Calculations on Bi8TaSb7O32 in P-1 with DFT-r2SCAN yield a magnetization M of 0.00 μ_B/atom.
With r²SCAN+U, we obtain for triclinic BiNbO$_6$Ti in P1 a magnetization M of 0.00 μ_B/atom.
With DFT-r2SCAN, we obtain for hexagonal AlFe$_2$Tm in P6$_3$/mmc (remark: 4f moments left out) a magnetization M of 0.00 μ_B/atom.
Calculations on monoclinic Au$_2$P$_2$Se$_6$Tl$_2$ in C2/m with DFT-r2SCAN yield a magnetization M of 0.00 μ_B/atom.